DFT results

We ran LDA on the Ca_Sr defect in strontium nickel antimonide (Sr3Ni4Sb4) [I-42m] (1/9 substitution) and found that its N(E) within ~0.4 eV of EF is 0.665 states/eV per atom. When the neutral Si_Ni defect in cobalt nickel silicide (CoNi3Si4) [R3] (cell size N_atoms = 32) is calculated with GGA-PBEsol, the N(E) within ~0.4 eV of EF is 0.401 states/eV per atom. We ran GGA-PBEsol on the Co-Au-Cu-Sn compound CoAu2CuSn4 [P2/m] and found that its N(E) within ~0.4 eV of EF is 0.485 states/eV per atom. When the Ga_Au defect in Au-Al compound AuAl [Pnma] (25% Ga doping) is calculated with HSE (remark: doubtful: the cells may differ in a second way, such as a distortion that only some of them made, so their differences needn't come from the stated change), the N(E) within ~0.4 eV of EF is 0.222 states/eV per atom. When the Zn_Mn defect in Al2 Fe1 Hf2 Ir2 Mn1 [P-4m2] (1/4 substitution) is calculated with GAM, the N(E) within ~0.4 eV of EF is 0.850 states/eV per atom, the spin polarization ratio near the Fermi energy is -32.11 %, the net spin magnetic moment per cell is 16.56 μB and the highest spin magnetic moment among all atomic sites is 3.769 μB. When CaAu5Ga [I-4m2] is calculated with SCAN+rVV10, the N(E) within ~0.4 eV of EF is 0.330 states/eV per atom. When a neutral Ba vacancy (next to 3 Se and 4 Te) in BaTeSe [Imm2] (36-atom cell) is calculated with rev-vdW-DF2, the N(E) within ~0.4 eV of EF is 0.260 states/eV per atom. When B substituting for Te in Nb3Te [Pm-3n] (1 in 8) is calculated with HSE12s, the N(E) within ~0.4 eV of EF is 0.373 states/eV per atom. We ran WC on TiVO3 [P1] (remark: not the ground state) and found that its N(E) within ~0.4 eV of EF is 0.560 states/eV per atom, its spin polarization ratio near the Fermi energy is 20.26 % and its highest spin magnetic moment among all atomic sites is 1.754 μB. We ran LDA on the Sn_Ga defect in Mg-Ga compound Mg8Ga [I4/mmm] (1/8 substitution) and found that its N(E) within ~0.4 eV of EF is 0.354 states/eV per atom. We ran HSE on Ca2Pd3Sb [P63/mmc] and found that its N(E) within ~0.4 eV of EF is 0.428 states/eV per atom. We ran LAK on the Mg-Rh-Zn compound Mg3RhZn8 [R3m] (remark: doubtful) and found that its N(E) within ~0.4 eV of EF is 0.204 states/eV per atom. When the neutral Ag_Ga defect (site 2 of 3) in Mg-Ag-Ga compound Mg2AgGa8 [P4/mmm] (cell size N_atoms = 33) is calculated with LDA, the N(E) within ~0.4 eV of EF is 0.359 states/eV per atom. When the Ge_Sn defect in hexagonal Ti3Sn (1/6 substitution) is calculated with rVV10, the N(E) within ~0.4 eV of EF is 1.218 states/eV per atom. We ran MS-PBEl on La3RhZn3Sn2 [P-62m] and found that its N(E) within ~0.4 eV of EF is 0.430 states/eV per atom. When the Fe-Pt-Ni compound Fe2Pt5Ni7 [P4/mmm] is calculated with r²SCAN, the N(E) within ~0.4 eV of EF is 0.906 states/eV per atom, the spin polarization ratio near the Fermi energy is -62.48 % and the highest spin magnetic moment among all atomic sites is 3.170 μB.